Calculated properties

HSE06 on r2SCAN geometries run on amorphous In-Ga-Zn oxide (In:Ga:Zn = 5:1:6), In atom (neighbours O at 2.10, 2.12, 2.20, 2.35, 2.37 and 2.39 Å; nearest metal Zn at 3.06 Å; 5.04 Å from the defect) at interstitial H (charge 0; as H on metal; nearest metals Zn at 1.7 Å, Zn at 1.8 Å, Ga at 2.9 Å, In at 3.0 Å and Zn at 3.1 Å) (remark: a learned potential made the glass; the structure isn't a minimum in HSE06; this method's Ga and In couplings were 30 to 70% too small in two measured radicals; the isotropic part lacks core polarization; this form is never the stable one in HSE06) finished: A_iso(¹¹⁵In) = -62.8 MHz, principal value of A(¹¹⁵In) with the smallest magnitude = -61.4 MHz, intermediate-magnitude principal value of the ¹¹⁵In hyperfine tensor = -63.4 MHz, strongest principal hyperfine coupling to the indium-115 nucleus = -63.7 MHz
LAK on r2SCAN geometries run on low-density a-InGaZnO4 (ρ = 5.24 g/cm³), In atom (neighbours O at 2.06, 2.10, 2.13, 2.18 and 2.29 Å; H at 2.18 Å; nearest metal Zn at 3.16 Å; 2.18 Å from the defect) at interstitial H (charge 0; as H on metal; nearest metals Zn at 1.7 Å, In at 2.2 Å, Zn at 2.5 Å, Ga at 2.8 Å and In at 3.1 Å) (remark: a learned potential made the glass; the structure isn't a minimum in HSE06; the isotropic part lacks core polarization; this form is never the stable one in HSE06) finished: A_iso(¹¹⁵In) = -103 MHz, principal value of A(¹¹⁵In) with the smallest magnitude = -87.0 MHz, intermediate-magnitude principal value of the ¹¹⁵In hyperfine tensor = -110 MHz, strongest principal hyperfine coupling to the indium-115 nucleus = -114 MHz